Y₈Ge₅Te (#82), bismuth at the germanium position (Bi_{Ge}) (site 1 of 2), 1 in 10 by r2SCAN meta-GGA => substitution energy 0.39 eV
GaAl₃PAs₃ (#156), antimony at the phosphorus position (Sb_{P}), 1 in 4 by DFT (PBEsol) => substitution energy 1.14 eV
cadmium zinc sulfide (CdZn₂S₃) (#186), magnesium at the zinc position (Mg_{Zn}) (site 2 of 2), 1 in 16 by r2SCAN+D3(BJ) => substitution energy -1.38 eV
W-Pt compound WPt₄ (#12), copper at the platinum position (Cu_{Pt}), 1 in 24 by r2SCAN meta-GGA => substitution energy 0.00 eV
TaSi2 (P3112), Rh substituting for Si, 1 in 18 by HSE06 hybrid DFT => substitution energy 0.81 eV
bismuth platinum oxide (Bi₂Pt₂O₇) (#227), aluminum at the platinum position (Al_{Pt}), 1 in 8 by r2SCAN meta-GGA => substitution energy -5.93 eV
ikunolite (Bi₄S₃), tellurium at the sulfur position (Te_{S}) (6-fold site), 1 in 12 by HSE06+D3(BJ) (remark: doubtful: it includes the strain energy of another functional's geometry) => substitution energy 0.89 eV
eulytite (Bi₄Si₃O₁₂), mercury at the bismuth position (Hg_{Bi}), 1 in 8 by DFT (PBEsol) (remark: doubtful) => substitution energy 4.39 eV
trirutile-type MgTa₂O₆, silver at the magnesium position (Ag_{Mg}), 1 in 4 by DFT-LDA (remark: doubtful: it includes the strain energy of another functional's geometry) => substitution energy 6.84 eV
α-cristobalite GeO₂ (#92), palladium at the germanium position (Pd_{Ge}), 1 in 8 by DFT (PBEsol) => substitution energy 6.55 eV
cadmium tin bromide (Cd₂SnBr₆) (#12), aluminum at the cadmium position (Al_{Cd}), 1 in 8 by r2SCAN+rVV10 (remark: doubtful: it includes the strain energy of another functional's geometry) => substitution energy 1.30 eV
ZnInGeN₃ (#4), aluminum at the germanium position (Al_{Ge}), 1 in 6 by SevenNet-l3i5 (machine-learned potential) => substitution energy -1.53 eV
Ca₃NTe (#166), selenium at the tellurium position (Se_{Te}), 1 in 7 by vdW-DF-C09 (remark: doubtful: it includes the strain energy of another functional's geometry) => substitution energy -0.23 eV
iron telluride (Fe₂Te) (#164), ruthenium at the iron position (Ru_{Fe}) (10-fold site), 1 in 16 by r2SCAN+D3(BJ) => substitution energy 0.38 eV
yttrium indium selenide (YInSe₃) (#156), tellurium at the selenium position (Te_{Se}) (next to 1 In), 1 in 27 by N12 (remark: doubtful: it includes the strain energy of another functional's geometry) => substitution energy 0.77 eV
Nb4InC2P (P-6m2), S substituting for P, 1 in 4 by rVV10 => substitution energy -0.34 eV